Simulation summary

PBE gives rock-salt TiN (space group Fm-3m) an a-axis length of 4.249 angstrom. When it is measured, a = 4.24 Å (cubic, 298 K).

MACE-MPA-0 (machine-learned potential) predicts that PtCu5 intermetallic (space group C2/m) has an E_f of -0.09 eV/atom.

r2SCAN predicts that a (001)-oriented surface of barium cerium oxide (BaCeO3) (space group Pnma) (6.2 Å slab) has a mean nearest-neighbour distance of 2.239 angstrom, a geometric slab thickness excluding atomic radii of 4.905 angstrom and a shortest interatomic distance d_min of 2.035 angstrom.

HSE06@PBE gives Zn4SSe2Te (space group P3m1) a calculated E_g (direct) of 1.265 eV.